DFT results

transition-state theory on optB88-vdW//r2SCAN+rVV10 (no better than guessing on published processes) run on bare W(110) versus amorphous Si3N4 with 4.3 F and 4.3 NH per nm², initial uptake of tetrakis(dimethylamido)hafnium after the inhibitor aniline (100 Pa; a layer with a one-molecule gap in each cell wherever it stays), precursor at 10 Pa (remark: r2SCAN+rVV10 missed its lab check on sticking probabilities; first steps on ideal surfaces, not a film's selectivity; one patch of a glass that a learned potential made; the limits are for a further step that takes 1 s or no time; the slab has a lower form; this approach missed its lab check on selectivity; uptake on W(110) may be too high) finished: lower limit of log10 of the uptake rate on W(110) over that on fluorinated Si3N4 (250 °C) = 0.1, lower limit of log10 of the uptake rate on W(110) over that on fluorinated Si3N4 (350 °C) = 1.1, upper limit of log10 of the uptake rate on W(110) over that on fluorinated Si3N4 (250 °C) = 1.9, upper limit of log10 of the uptake rate on W(110) over that on fluorinated Si3N4 (350 °C) = 3.2